Calculated properties

a-In-Zn-O (cation ratio In:Zn = 1:1), O atom (bonded to 2 In and 2 Zn at 1.93 to 2.27 Å), melt-quench model no. 4, without defects | LAK on r2SCAN geometries (remark: such values missed their lab check; a learned potential made the glass) | NQCC C_Q for ¹⁷O: -1.02 MHz